At the r2SCAN+rVV10 level, In3ClF2 [P4/nmm] shows a bulk modulus B0 of 19 GPa.
According to r2SCAN, ZrReSi [P-62m] has a formation energy of -0.83 eV atom⁻¹.
At the r2SCAN level, Nb2Ru2Ir [I4/mmm] shows a bulk modulus B0 of 262 GPa.
According to r2SCAN+rVV10 with HSE06 band edges, the cubic TiC (100)/cubic BaSnO3 (100) interface, fit 2 (remark: this method failed a lab check: a barrier's change between two metals on one substrate) has a ΦBn of -0.208 eV and a ΦBp of 2.79 eV.
According to r2SCAN+rVV10, P-3m1 Ti2O(0001) on F-43m AlSb(111)A, fit 2 has a shortest interfacial contact distance of 2.67 Å and an interface dipole barrier of 1.09 eV.
According to r2SCAN+rVV10, rhombohedral NaInS2 (10-14) covered by cubic SrTiO3 (110), fit 2 has a work of separation (WoS) of 0.593 J m-2, a shortest interfacial contact distance of 2.22 Å and an interface dipole barrier of -0.133 eV.
At the r2SCAN+rVV10 level, orthorhombic InS (100) covered by cubic GaP (110) shows a work of separation (WoS) of 0.657 J m-2, a shortest interfacial contact distance of 2.30 Å and an interface dipole barrier of -0.101 eV.
At the r2SCAN level, Hf4Ga2N [P4/mmm] shows a magnetic moment per atom of 0.00 μB per atom.
According to r2SCAN+rVV10, TiO2 (110) (P42/mnm) covered by body-centered tetragonal In (101) has a shortest interfacial contact distance of 2.28 Å and an interface dipole barrier of -1.18 eV.
According to r2SCAN+rVV10 with HSE06 band edges, single-layer MoS2 supported on VSe2 (remark: this method failed a lab check: a barrier's change between two contacts, against spectra) has a ΦBn of 0.973 eV and a ΦBp of 1.10 eV.
At the r2SCAN+rVV10 level, P4/mmm SrNb4O6(001) on I41/amd Mo2N(001) shows a work of separation (WoS) of 3.01 J m-2, a shortest interfacial contact distance of 2.10 Å and a contact potential difference V_CPD of -0.565 eV.
At the r2SCAN+rVV10 level, scheelite CaWO4 (101) covered by hexagonal Ti (0001) (remark: this method failed a lab check: work of separation) shows a work of separation (WoS) of 2.34 J m-2.